Relaxed structures from a DFT study of an In vacancy near the interface of Al2O3 on cation-terminated In0.5Ga0.5As(001)

They can include metastable forms and reference structures, such as a clean host or a free molecule. Learned potentials proposed many of the starting structures, and made any amorphous part.

A periodic cell (Al58As48Ga28H2In27O98, charge +1), relaxed in r2SCAN:
261
Lattice="11.849 0 0 0 11.7451 0 0.4268 0.5867 31.418" pbc="T T T"
In 6.549 5.628 0.02
In 0.492 0.131 0.052
Ga 9.122 3.13 0.105
O 7.904 10.591 0.132
Ga 2.669 3.33 0.235
In 11.462 6.588 0.273
In 6.168 0.062 0.457
Ga 9 9.272 0.847
Ga 2.959 9.187 0.871
As 4.407 4.751 1.535
As 7.682 1.807 1.68
As 10.288 4.704 1.683
As 1.711 1.692 1.839
As 1.587 7.478 1.829
As 7.559 7.467 1.768
As 10.582 10.781 1.877
As 4.484 10.634 2.04
In 5.953 3.273 3.079
Ga 9.064 0.354 3.229
In 0.091 3.236 3.158
Ga 3.138 6.104 3.198
Ga 8.906 6.06 3.249
In 6.061 8.97 3.333
In 0.134 9.133 3.304
Ga 3.064 0.383 3.387
As 4.505 1.82 4.746
As 10.355 1.809 4.737
As 7.546 4.619 4.723
As 1.723 4.681 4.68
As 10.344 7.573 4.652
As 7.726 10.536 4.692
As 4.357 7.612 4.77
As 1.741 10.582 4.777
In 6.095 0.263 6.144
In 0.123 6.195 6.144
In 0.132 0.327 6.189
Ga 8.939 3.173 6.181
Ga 3.083 3.254 6.177
In 5.98 6.127 6.186
Ga 9.087 9.044 6.166
Ga 3.086 9.165 6.234
As 10.395 4.634 7.588
As 7.615 7.655 7.631
As 7.665 1.674 7.7
As 1.708 1.813 7.654
As 4.373 4.715 7.7
As 1.648 7.747 7.689
As 10.518 10.468 7.709
As 4.5 10.578 7.668
Ga 8.715 5.853 8.807
Ga 3.073 0.307 9.052
In 5.976 3.157 9.108
Ga 9.044 0.177 9.185
In 11.969 3.243 9.191
Ga 2.961 6.163 9.172
As 11.936 8.984 9.196
In 6.038 9.094 9.195
As 1.615 10.513 10.421
As 4.364 1.745 10.607
As 10.36 1.724 10.597
As 7.593 4.672 10.585
As 4.403 7.588 10.582
As 1.446 4.934 10.675
As 7.779 10.382 10.663
In 11.426 6.674 11.941
In 6.101 0.256 12.009
Ga 9.024 3.236 12.049
Ga 2.926 3.333 11.989
Ga 2.944 9.014 11.971
In 6.023 6.175 12.099
Ga 9.221 8.783 12.115
In 11.909 11.95 12.07
As 4.359 10.522 13.302
As 1.633 1.816 13.437
As 7.618 1.821 13.475
As 4.384 4.666 13.474
As 10.363 4.738 13.494
As 1.562 7.638 13.497
As 10.32 10.469 13.541
As 7.649 7.563 13.617
Ga 3.073 0.301 14.729
Ga 8.978 0.313 14.895
Ga 2.995 6.135 14.891
In 5.96 9.168 14.871
In 5.946 3.199 15.002
In 11.924 3.267 15.05
Ga 8.983 6.019 15.098
In 11.84 9.02 15.124
As 1.629 10.745 16.219
As 4.492 1.476 16.325
As 4.467 7.575 16.334
As 7.448 10.775 16.292
As 10.364 1.63 16.463
As 1.754 4.729 16.474
As 7.6 4.534 16.551
As 10.367 7.435 16.679
Ga 2.905 9.075 17.407
Ga 8.751 9.117 17.489
Ga 3.073 2.931 17.618
In 6.381 6.47 17.786
In 0.415 0.525 18.007
Ga 8.865 2.831 18.004
O 1.525 8.025 18.14
In 6.089 0.402 18.292
In 0.48 6.214 18.311
O 7.357 8.184 18.374
O 1.624 2.153 18.569
O 7.865 1.492 18.921
O 4.347 3.347 18.926
H 9.649 3.716 19.008
O 2.836 10.029 19.087
O 8.762 10.173 19.105
O 3.391 6.04 19.498
O 4.342 0.717 19.589
Al 1.373 9 19.587
O 5.748 10.276 19.669
O 0.749 4.644 19.754
Al 4.596 4.85 19.778
O 6.085 5.847 19.781
Al 7.236 9.311 19.757
O 11.525 9.357 19.837
O 11.671 11.787 19.932
Al 1.174 2.975 20.065
Al 10.209 10.656 20.117
Al 4.059 10.803 20.145
O 11.811 6.975 20.462
Al 4.399 2.259 20.571
Al 8.04 1.483 20.747
O 11.492 2.518 20.813
O 6.302 2.214 20.889
O 2.289 8.328 20.945
Al 3.128 6.825 20.989
O 9.603 0.501 21.111
O 2.626 2.943 21.078
Al 0.49 5.529 21.244
O 7.223 8.222 21.189
Al 11.032 8.357 21.335
O 4.781 4.035 21.363
Al 6.229 6.724 21.354
O 9.612 9.555 21.402
O 8.597 3.107 21.494
Al 11.453 0.859 21.626
O 3.222 10.625 21.796
Al 10.325 3.299 21.941
Al 6.743 3.698 21.902
O 7.373 11.934 21.918
O 2.156 5.671 21.984
O 4.582 6.939 21.98
O 4.334 1.206 22.164
O 10.993 4.922 22.23
O 1.281 0.931 22.379
Al 3.101 4.088 22.43
O 6.961 5.448 22.351
O 9.928 7.405 22.469
Al 8.523 8.564 22.492
O 0.368 9.06 22.521
Al 2.186 9.254 22.469
Al 6.013 1.096 22.609
Al 9.01 11.5 22.805
Al 2.904 12.112 22.815
O 10.894 11.45 23.024
O 11.043 2.324 23.244
O 6.551 2.705 23.354
Al 10.315 6.041 23.488
O 1.639 3.753 23.603
O 2.914 8.105 23.634
O 4.194 4.756 23.691
O 8.583 9.972 23.669
Al 1.074 2.066 23.786
Al 3.842 6.565 23.797
O 7.635 7.694 23.829
Al 11.838 10.232 23.816
O 8.864 1.175 23.95
Al 7.308 5.992 24.039
O 1.824 10.338 24.067
O 8.986 5.18 24.236
O 6.196 0.469 24.378
O 2.831 1.292 24.355
O 11.791 6.367 24.438
Al 7.358 1.787 24.603
Al 1.219 5.111 24.727
O 5.315 6.808 24.734
Al 10.345 1.678 24.893
Al 8.208 8.943 25.096
Al 2.436 8.986 25.099
O 12.124 1.451 25.23
Al 5.072 4.659 25.239
O 6.834 4.787 25.246
O 11.053 9.558 25.238
O 2.669 5.941 25.254
O 6.386 9.547 25.396
O 9.504 7.564 25.553
Al 8.569 4.142 25.707
Al 11.438 7.773 25.703
O 10.268 3.355 25.78
Al 3.726 1.465 25.879
Al 5.43 8.158 25.892
Al 6.106 11.228 25.853
O 4.659 3.03 25.967
O 7.858 2.521 26.076
O 1.279 8.319 26.219
O 3.763 8.757 26.221
O 9.782 0.497 26.271
O 1.068 4.306 26.31
O 4.603 11.808 26.546
O 8.624 9.697 26.7
Al 10.318 10.505 26.7
Al 0.772 1.048 26.838
O 4.569 5.362 26.912
Al 2.655 5.107 27.018
O 2.426 1.491 27.124
Al 11.45 3.665 27.085
Al 9.408 6.647 27.054
O 11.173 6.569 27.051
O 6.599 7.474 27.09
O 12.127 11.175 27.067
O 6.976 12.048 27.21
O 8.761 5.034 27.258
Al 8.491 1.269 27.362
Al 2.633 8.099 27.602
Al 4.893 3.664 27.736
O 11.587 2.071 27.875
O 1.954 6.453 27.986
Al 7.662 8.831 28.037
Al 5.63 6.331 28.133
O 3.137 3.811 28.212
O 10.851 9.449 28.221
Al 12.142 6.206 28.444
O 4.196 7.564 28.422
Al 5.444 12.108 28.355
O 4.948 2.096 28.478
O 8.855 2.655 28.548
O 6.307 4.611 28.482
O 8.894 7.454 28.471
O 6.094 9.713 28.459
Al 0.388 10.419 28.625
Al 8.053 4.21 28.722
O 11.774 4.496 28.686
O 1.986 9.527 28.706
Al 3.113 1.957 28.753
O 9.261 12.036 28.816
Al 10.566 1.423 29.219
O 3.739 11.906 29.152
Al 5.223 8.567 29.441
Al 10.021 8.465 29.464
O 8.466 9.488 29.533
O 11.465 7.175 29.686
O 11.774 11.78 29.726
O 6.211 7.11 29.759
Al 3.051 10.478 29.774
Al 8.097 11.147 29.784
O 6.546 12.029 29.839
O 1.761 2.147 29.934
Al 0.66 3.543 30.015
O 8.353 4.738 30.448
O 10.918 2.678 30.578
O 4.212 9.389 30.6
H 4.162 3.301 30.697
O 1.493 4.667 31.076
O 10.478 8.79 31.195
O 2.182 10.8 31.273

A periodic cell (Al58As48Ga28H2In27O98, charge +3), relaxed in HSE06:
261
Lattice="11.849 0 0 0 11.7451 0 0.4268 0.5867 31.418" pbc="T T T"
In 0.408 0.094 0.009
Ga 9.061 3.052 0.096
In 6.465 5.484 0.053
O 7.509 10.379 0.053
Ga 2.552 3.274 0.232
In 11.586 6.344 0.256
In 6.05 0.074 0.373
Ga 8.779 9.066 0.398
Ga 2.9 9.179 0.821
As 4.319 4.662 1.55
As 10.357 10.651 1.611
As 7.581 1.757 1.651
As 10.243 4.6 1.667
As 7.471 7.369 1.696
As 1.607 1.623 1.834
As 1.572 7.441 1.812
As 4.4 10.637 2.005
Ga 9.002 0.259 3.067
In 5.872 3.202 3.076
Ga 8.839 5.973 3.149
In 11.797 9.109 3.082
In 11.865 3.174 3.16
Ga 3.101 6.073 3.193
In 5.947 8.905 3.196
Ga 2.974 0.32 3.376
As 10.318 7.474 4.538
As 7.586 10.528 4.579
As 10.204 1.737 4.697
As 4.419 1.762 4.742
As 1.66 4.64 4.665
As 7.482 4.586 4.676
As 1.59 10.431 4.701
As 4.307 7.582 4.761
Ga 8.646 8.706 5.744
In 0.272 0.52 5.902
In 5.986 0.195 6.13
In 11.922 6.14 6.133
Ga 3.039 3.232 6.167
Ga 8.901 3.227 6.171
In 5.956 6.104 6.15
Ga 2.956 9.064 6.232
As 7.545 1.725 7.62
As 10.32 4.673 7.59
As 7.576 7.616 7.626
As 4.369 10.532 7.62
As 1.667 1.763 7.678
As 4.353 4.707 7.661
As 1.559 7.643 7.776
Ga 9.04 6.187 9.05
As 11.879 9.184 8.985
Ga 3.008 0.222 9.094
In 5.964 3.249 9.131
In 11.896 3.251 9.105
In 5.957 9.094 9.091
Ga 3.023 6.144 9.182
Ga 8.669 0.618 9.453
As 7.649 4.74 10.541
As 10.519 7.694 10.481
As 1.574 10.402 10.501
As 4.385 1.706 10.564
As 1.659 4.676 10.59
As 4.454 7.565 10.592
As 7.598 10.517 10.57
As 10.383 1.792 10.663
Ga 3.041 3.209 12.025
Ga 3.012 8.98 12.004
Ga 9.045 9.085 12.027
In 6.03 0.319 12.08
Ga 8.98 3.312 12.086
In 6.073 6.142 12.113
In 12.003 6.173 12.112
In 11.931 11.946 12.101
As 4.372 10.509 13.354
As 1.65 1.798 13.471
As 7.62 1.842 13.504
As 4.424 4.656 13.489
As 7.699 7.62 13.538
As 10.322 10.503 13.545
As 10.381 4.716 13.557
As 1.678 7.659 13.605
Ga 3.08 0.288 14.784
Ga 8.986 0.329 14.93
In 6.013 9.163 14.889
Ga 3.084 6.123 14.972
In 5.967 3.22 15.052
In 11.945 3.242 15.108
Ga 9.035 6.117 15.101
In 11.822 9.021 15.13
As 1.618 10.73 16.242
As 7.461 10.784 16.322
As 4.521 1.479 16.352
As 4.533 7.587 16.378
As 10.388 1.622 16.495
As 7.654 4.584 16.529
As 1.782 4.718 16.498
As 10.4 7.463 16.713
Ga 2.926 9.072 17.434
Ga 8.773 9.139 17.533
Ga 3.095 2.922 17.658
In 6.441 6.479 17.827
In 0.436 0.526 18.047
Ga 8.887 2.841 18.027
O 1.539 8.032 18.158
In 6.113 0.409 18.33
In 0.544 6.211 18.345
O 7.39 8.199 18.412
O 1.637 2.154 18.594
O 7.877 1.511 18.935
O 4.37 3.36 18.945
H 9.656 3.759 19.014
O 2.853 10.037 19.093
O 8.782 10.186 19.139
O 3.414 6.052 19.517
O 4.366 0.73 19.594
Al 1.381 9.006 19.609
O 5.772 10.298 19.681
O 0.771 4.652 19.774
Al 4.614 4.861 19.802
O 6.104 5.857 19.796
Al 7.257 9.328 19.796
O 11.534 9.364 19.859
O 11.679 11.793 19.948
Al 1.195 2.983 20.092
Al 10.227 10.666 20.155
Al 4.073 10.819 20.156
O 11.838 6.986 20.473
Al 4.42 2.272 20.59
Al 8.066 1.49 20.768
O 11.505 2.529 20.817
O 6.323 2.212 20.905
Al 3.153 6.841 21.005
O 2.316 8.345 20.952
O 9.622 0.509 21.13
O 2.654 2.966 21.093
O 7.24 8.236 21.223
Al 0.516 5.543 21.261
O 4.816 4.042 21.377
Al 6.255 6.731 21.371
Al 11.048 8.365 21.355
O 9.625 9.57 21.441
O 8.616 3.118 21.495
Al 11.459 0.879 21.65
O 3.231 10.65 21.795
Al 10.343 3.311 21.944
Al 6.761 3.705 21.909
O 7.398 11.939 21.931
O 2.18 5.69 21.996
O 4.61 6.959 21.991
O 4.352 1.213 22.169
O 11.018 4.93 22.237
O 1.29 0.953 22.381
Al 3.123 4.111 22.447
O 7 5.457 22.357
O 9.939 7.409 22.482
Al 8.539 8.572 22.534
O 0.391 9.068 22.528
Al 2.206 9.277 22.469
Al 6.035 1.111 22.6
Al 9.03 11.49 22.821
Al 2.911 12.137 22.816
O 10.912 11.455 23.039
O 11.051 2.324 23.24
O 6.582 2.712 23.355
Al 10.352 6.05 23.493
O 1.652 3.773 23.606
O 2.942 8.131 23.63
O 4.223 4.8 23.684
O 8.6 9.971 23.714
Al 1.079 2.086 23.787
Al 3.867 6.599 23.79
Al 11.861 10.239 23.818
O 7.652 7.698 23.879
O 8.883 1.163 23.967
Al 7.396 5.981 24.033
O 1.847 10.361 24.057
O 9.036 5.176 24.249
O 2.828 1.337 24.345
O 6.202 0.483 24.365
O 11.823 6.393 24.431
Al 7.378 1.786 24.595
Al 1.238 5.131 24.721
O 5.304 6.82 24.793
Al 10.353 1.672 24.902
Al 2.47 9.017 25.086
O 12.128 1.478 25.236
Al 5.093 4.772 25.244
O 2.696 5.946 25.248
Al 8.239 8.946 25.154
O 11.081 9.559 25.24
O 6.867 4.818 25.251
O 6.415 9.58 25.475
O 9.537 7.562 25.588
Al 8.583 4.128 25.716
Al 11.485 7.791 25.708
O 10.271 3.344 25.778
Al 6.065 11.27 25.833
Al 3.694 1.572 25.868
Al 5.466 8.173 25.935
O 4.62 3.142 25.973
O 7.855 2.51 26.081
O 1.329 8.343 26.209
O 3.804 8.827 26.202
O 1.066 4.352 26.313
O 9.787 12.226 26.298
O 4.585 11.918 26.535
Al 10.368 10.493 26.714
Al 0.756 1.075 26.848
O 8.695 9.665 26.781
O 4.595 5.455 26.947
Al 2.683 5.16 26.98
O 11.245 6.564 27.035
O 2.398 1.578 27.117
Al 11.458 3.659 27.072
Al 9.489 6.606 27.06
O 12.145 11.191 27.051
O 6.673 7.539 27.163
O 6.922 12.046 27.209
O 8.799 5.013 27.27
Al 8.463 1.223 27.366
Al 2.694 8.17 27.591
Al 4.872 3.769 27.729
O 11.555 2.072 27.889
O 2.057 6.509 27.974
Al 7.887 8.73 28.137
O 3.114 3.899 28.211
Al 5.677 6.38 28.16
O 10.974 9.381 28.2
Al 5.385 0.561 28.305
Al 0.403 6.175 28.387
O 4.313 7.74 28.391
O 4.894 2.228 28.491
O 8.865 2.617 28.543
O 6.331 4.643 28.468
O 9.04 7.386 28.527
Al 0.438 10.435 28.6
Al 3.065 2.062 28.743
Al 8.057 4.179 28.713
O 11.776 4.497 28.665
O 2.048 9.586 28.672
O 6.526 9.705 28.846
O 9.114 11.973 28.841
O 3.719 11.99 29.11
Al 10.444 1.389 29.18
Al 10.264 8.355 29.489
Al 5.342 8.596 29.531
Al 7.818 10.97 29.649
O 11.667 7.128 29.672
O 8.798 9.441 29.715
Al 3.091 10.543 29.739
O 11.724 11.776 29.677
O 6.188 7.057 29.827
O 6.441 12.16 29.769
O 1.727 2.183 29.948
Al 0.566 3.52 30.005
O 8.297 4.667 30.461
O 10.846 2.643 30.561
O 4.254 9.465 30.583
H 4.083 3.302 30.698
O 1.38 4.66 31.097
O 2.166 10.817 31.216
O 10.592 8.548 31.275

A periodic cell (Al58As48Ga28H2In27O98, charge +2, net moment 1 μB), relaxed in HSE06:
261
Lattice="11.849 0 0 0 11.7451 0 0.4268 0.5867 31.418" pbc="T T T"
In 0.507 0.116 0.043
In 6.525 5.619 0.016
Ga 9.106 3.119 0.081
O 7.876 10.567 0.119
Ga 2.654 3.309 0.215
In 11.446 6.576 0.262
In 6.164 0.042 0.453
Ga 2.957 9.17 0.844
Ga 8.976 9.252 0.82
As 4.407 4.725 1.532
As 7.672 1.791 1.67
As 10.285 4.688 1.671
As 1.702 1.678 1.834
As 7.541 7.449 1.766
As 1.575 7.466 1.814
As 10.573 10.759 1.852
As 4.482 10.613 2.033
In 0.082 3.222 3.142
In 5.955 3.255 3.065
Ga 9.061 0.339 3.203
Ga 8.908 6.049 3.23
Ga 3.133 6.091 3.176
In 6.049 8.952 3.326
In 0.119 9.117 3.277
Ga 3.059 0.362 3.372
As 10.341 7.567 4.648
As 4.506 1.804 4.73
As 10.357 1.784 4.723
As 7.548 4.608 4.704
As 1.712 4.671 4.665
As 7.717 10.522 4.679
As 4.346 7.595 4.766
As 1.723 10.555 4.757
In 6.093 0.25 6.117
Ga 3.08 3.241 6.148
Ga 8.942 3.164 6.149
In 0.121 6.186 6.12
In 0.122 0.293 6.164
In 5.995 6.122 6.152
Ga 9.079 9.043 6.154
Ga 3.061 9.143 6.221
As 1.704 1.779 7.617
As 10.4 4.624 7.567
As 7.614 7.645 7.628
As 4.49 10.564 7.636
As 7.654 1.679 7.67
As 4.397 4.704 7.659
As 1.615 7.732 7.706
As 10.516 10.448 7.722
Ga 8.726 5.84 8.798
Ga 3.059 0.277 9.023
Ga 9.066 0.227 9.138
In 5.98 3.157 9.084
In 11.958 3.197 9.128
Ga 3.004 6.157 9.117
In 5.988 9.052 9.146
As 11.909 8.954 9.229
As 1.6 10.494 10.415
As 4.366 1.731 10.566
As 10.358 1.74 10.594
As 7.583 4.667 10.58
As 1.607 4.76 10.582
As 4.388 7.584 10.58
As 7.627 10.522 10.572
In 11.935 0.242 12.032
In 6.034 0.332 12.034
Ga 9 3.235 12.045
Ga 3.003 3.261 11.999
In 11.82 6.314 11.974
Ga 2.955 9.038 11.969
In 6.001 6.161 12.066
Ga 8.722 9.304 12.365
As 4.357 10.535 13.324
As 1.636 1.817 13.454
As 7.611 1.833 13.498
As 4.403 4.663 13.487
As 10.348 4.725 13.503
As 1.616 7.665 13.536
As 7.606 7.561 13.613
As 10.367 10.549 13.582
Ga 3.065 0.302 14.761
Ga 8.979 0.363 14.95
Ga 3.033 6.136 14.927
In 5.931 9.185 14.914
In 5.951 3.214 15.031
In 11.927 3.271 15.066
Ga 9.036 6.072 15.122
In 11.825 8.993 15.136
As 1.601 10.741 16.226
As 4.505 1.479 16.343
As 7.446 10.785 16.308
As 4.481 7.579 16.376
As 10.376 1.664 16.5
As 7.62 4.57 16.536
As 1.764 4.723 16.482
As 10.39 7.448 16.715
Ga 2.902 9.088 17.425
Ga 8.754 9.128 17.508
Ga 3.077 2.92 17.649
In 6.404 6.475 17.816
In 0.414 0.529 18.032
Ga 8.859 2.852 18.038
O 1.524 8.038 18.15
In 6.097 0.407 18.322
In 0.561 6.201 18.355
O 7.366 8.193 18.384
O 1.62 2.152 18.585
O 7.86 1.505 18.932
O 4.347 3.354 18.941
H 9.615 3.771 19.033
O 2.844 10.038 19.092
O 8.768 10.178 19.111
O 3.367 6.031 19.517
O 4.354 0.723 19.593
Al 1.379 9.008 19.605
O 5.761 10.291 19.67
O 0.746 4.632 19.777
Al 4.581 4.852 19.803
O 6.065 5.854 19.783
Al 7.244 9.316 19.772
O 11.534 9.358 19.849
O 11.661 11.788 19.934
Al 1.178 2.966 20.091
Al 10.213 10.652 20.137
Al 4.066 10.812 20.157
O 11.828 6.967 20.461
Al 4.408 2.261 20.593
Al 8.043 1.484 20.767
O 11.489 2.512 20.82
O 6.306 2.217 20.897
O 2.302 8.333 20.947
Al 3.121 6.821 21.01
O 9.601 0.492 21.119
O 2.634 2.941 21.092
O 7.218 8.217 21.191
Al 0.484 5.523 21.265
Al 11.04 8.348 21.338
O 4.782 4.031 21.377
Al 6.226 6.719 21.364
O 9.61 9.53 21.392
O 8.602 3.102 21.501
Al 11.449 0.86 21.646
O 3.223 10.629 21.795
Al 6.745 3.691 21.917
O 7.377 11.938 21.928
Al 10.327 3.294 21.952
O 2.149 5.667 21.998
O 4.581 6.928 21.983
O 4.343 1.192 22.17
O 10.988 4.917 22.242
O 1.283 0.932 22.384
Al 3.098 4.09 22.446
O 6.964 5.442 22.35
O 9.934 7.395 22.465
Al 8.529 8.551 22.492
O 0.376 9.051 22.519
Al 2.192 9.256 22.472
Al 6.019 1.09 22.627
Al 9.014 11.496 22.814
Al 2.904 12.111 22.821
O 10.899 11.432 23.014
O 11.044 2.309 23.243
O 6.561 2.693 23.36
Al 10.312 6.044 23.502
O 1.638 3.751 23.609
O 2.92 8.101 23.628
O 4.193 4.759 23.697
O 8.589 9.96 23.659
Al 1.078 2.063 23.792
Al 3.844 6.564 23.809
O 7.639 7.688 23.828
Al 11.843 10.222 23.811
O 8.877 1.163 23.959
Al 7.311 5.988 24.041
O 1.829 10.33 24.058
O 8.984 5.179 24.241
O 6.21 0.464 24.389
O 2.832 1.288 24.359
O 11.793 6.365 24.44
Al 7.373 1.778 24.606
Al 1.221 5.114 24.729
O 5.318 6.81 24.738
Al 10.345 1.684 24.91
Al 8.215 8.941 25.092
Al 2.44 8.979 25.09
O 12.124 1.464 25.235
Al 5.071 4.665 25.244
O 6.833 4.785 25.242
O 11.063 9.558 25.236
O 2.67 5.941 25.252
O 6.396 9.55 25.405
O 9.513 7.562 25.542
Al 8.569 4.145 25.713
Al 11.444 7.775 25.701
O 10.271 3.362 25.785
Al 3.727 1.473 25.884
Al 5.436 8.161 25.895
Al 6.117 11.231 25.868
O 4.651 3.04 25.971
O 7.87 2.521 26.068
O 1.286 8.319 26.211
O 3.767 8.763 26.209
O 9.788 0.504 26.287
O 1.067 4.316 26.311
O 4.618 11.827 26.553
O 8.638 9.696 26.69
Al 10.326 10.508 26.696
Al 0.772 1.057 26.839
O 4.565 5.368 26.91
Al 2.654 5.114 27.016
O 11.174 6.577 27.049
Al 9.411 6.653 27.047
O 2.427 1.494 27.124
Al 11.454 3.671 27.086
O 6.605 7.476 27.089
O 12.128 11.185 27.06
O 6.984 12.057 27.222
O 8.755 5.046 27.256
Al 8.496 1.284 27.373
Al 2.64 8.104 27.59
Al 4.884 3.678 27.734
O 11.593 2.08 27.88
O 1.96 6.462 27.982
Al 7.677 8.834 28.029
Al 5.63 6.338 28.126
O 3.131 3.82 28.21
O 10.864 9.457 28.215
Al 12.149 6.211 28.435
O 4.204 7.576 28.403
Al 5.445 12.14 28.354
O 4.942 2.116 28.484
O 8.829 2.673 28.542
O 6.297 4.622 28.478
O 8.902 7.46 28.463
O 6.123 9.708 28.467
Al 0.402 10.422 28.61
Al 3.112 1.967 28.75
Al 8.037 4.222 28.716
O 11.777 4.503 28.682
O 1.998 9.539 28.688
O 9.258 12.059 28.834
O 3.746 11.918 29.146
Al 10.589 1.408 29.221
Al 5.233 8.567 29.427
Al 10.032 8.468 29.451
O 8.489 9.498 29.516
O 11.484 7.183 29.679
O 11.79 11.777 29.72
O 6.197 7.103 29.763
Al 3.065 10.485 29.754
Al 8.081 11.148 29.765
O 6.538 12.042 29.84
O 1.761 2.148 29.936
Al 0.652 3.537 30.006
O 8.328 4.738 30.452
O 10.908 2.678 30.567
O 4.215 9.388 30.581
H 4.168 3.29 30.691
O 1.481 4.649 31.079
O 10.459 8.756 31.195
O 2.195 10.799 31.255
